First-principles data

Crystal	Space group	Method	Elastic constant C44 [GPa]	Poisson's ratio (Hill average)	Longitudinal speed of sound in a polycrystal [km/s]	Transverse speed of sound in a polycrystal [km/s]	Elastic Debye temperature [K]
Cu2 Nb3	#139	PET-MAD-S 1.6 (machine-learned potential)	46.02	0.366	4.890	2.247	301.2